| crystal | system | theory | remark | result |
|---|---|---|---|---|
| HN(CH3)2 adsorbed on Co/Si-terminated CoSi(100) | - | rev-vdW-DF2 | this method missed its lab check on binding energies | Gibbs free energy change on adsorption (harmonic) at 200 °C and 10 Pa -0.15 eV; Gibbs free energy change on adsorption (harmonic) at 300 °C and 10 Pa 0.10 eV; Gibbs free energy change on adsorption (harmonic) at 400 °C and 10 Pa 0.36 eV |
| iPrOH adsorbed on TiN(111), with a full layer of O in the places of the next N | coverage 1.08 per nm², intact | r2SCAN+rVV10 | an idealized termination; a bond of the surface opens | d_min(O_ads-Ti_surf) 2.05 Å; largest C-O bond length change upon adsorption 0.057 Å |